DFT results

r²SCAN predicts that hexagonal As₄CaCo₆ (space group #187) has a Ca-3d N(EF) per eV per Ca atom of 0.13, a Co-3d N(EF) per eV per Co atom of 0.65, an As-4s N(EF) per eV per As atom of 0.018 and an As-4p N(EF) per eV per As atom of 0.21.